First-principles data

Within PBE, cubic perovskite YAlO3 is found to have a bulk modulus of 200 GPa. Experimentally, YAlO3 (Pnma) has a bulk modulus of 192 GPa.